Simulation summary

| Crystal | Space group | System | Functional | Result |
|---|---|---|---|---|
| cubic BaMoO₃ | - | at 5 GPa | DFT (PBE) | lowest optical phonon at the zone centre (negative if imaginary) 140.4 cm⁻¹ |
| MgGe2TiTe5 | P3m1 | +1.5% shear strain between [1-100] and [0001] | DFT-LDA | magnetic moment 0.00 μB/atom |
| YGaAl4N6 | Cm | -0.5% biaxial strain in the (001) plane | PET-OMat-S (machine-learned potential) | volume 11.9 Å³/atom |
| HfZr₃O₈ | Amm2 | -3% biaxial strain in the (001) plane | DFT (PBEsol) | electron effective mass 0.88 m_e |